Simulation summary

When Fe2Pd3Au (space group No. 123) is calculated with PET-OMat-S (machine-learned potential), the formation energy per atom is -0.1 eV/atom. We ran PBEsol on LaScPd2 (space group No. 123) and found that its formation energy per atom is -0.8 eV/atom. When Ga4Al2N3AsP2 (space group R3) is calculated with WC (remark: doubtful: it includes the strain energy of another functional's geometry), the formation energy per atom is -0.4 eV/atom. When MgCdZn4O6 (space group No. 12) is calculated with r2SCAN, the formation energy per atom is -1.7 eV/atom. When La3CuSiS7 (space group No. 173) is calculated with SevenNet-l3i5 (machine-learned potential), the formation energy per atom is -1.7 eV/atom. When Mn2ZnO6 (space group No. 162) is calculated with vdW-DF-cx (remark: doubtful: it includes the strain energy of another functional's geometry), the formation energy per atom is -1.6 eV/atom. When a sheet of Pd5SnTe2 (space group I4/mmm) (1 layer) is calculated with rVV10, the formation energy per atom is -0.3 eV/atom. When La3IrAu (space group No. 63) is calculated with BEEF-vdW (remark: doubtful: it includes the strain energy of another functional's geometry), the formation energy per atom is -0.7 eV/atom.